First-principles data

VSiF6 [Fm-3m, no. 225] by r2SCAN meta-GGA => energy of formation -3.27 eV per atom
thallium indium telluride [P4_2/mmc, no. 131] by DFT (PBE) => energy of formation -0.31 eV per atom
NaAg2PS4 [I-42m] by r2SCAN+rVV10 => energy of formation -0.51 eV per atom
Mo2CrB2H [P4/mbm, no. 127] by r2SCAN meta-GGA => energy of formation -0.27 eV per atom
NaLiAuSb [Pmmn, no. 59] by r2SCAN+rVV10 => energy of formation -0.50 eV per atom
KLi(OCN)2 [C2/m, no. 12] by r2SCAN meta-GGA => energy of formation -1.04 eV per atom
Tl4AgInTe4 [I222] by DFT (PBEsol) => energy of formation -0.20 eV per atom
Sc5NiSi2 [Cmcm] by r2SCAN meta-GGA => energy of formation -0.63 eV per atom
CsRbSe [P4/nmm, no. 129] by DFT (PBE) => energy of formation -1.07 eV per atom
LuCoSn [Pnma] by r2SCAN meta-GGA => energy of formation -0.45 eV per atom
chalcostibite copper antimony disulphide by HSEsol => energy of formation -0.30 eV per atom [measured: formation enthalpy = -119 kJ/mol (298 K, EMF)]
CaNi2Rh [R-3m, no. 166] by DFT (PBE) => energy of formation -0.20 eV per atom
PbAlB2O5F [Pmn2_1, no. 31] by DFT (PBE) => energy of formation -2.42 eV per atom
beryllium ferrite [C2, no. 5] by r2SCAN+U => energy of formation -1.82 eV per atom
InSnCl3 [Pna2_1, no. 33] by HSEsol => energy of formation -0.94 eV per atom
Rb3Mn2As2Cl [Cmcm, no. 63] by r2SCAN+rVV10 => energy of formation -1.03 eV per atom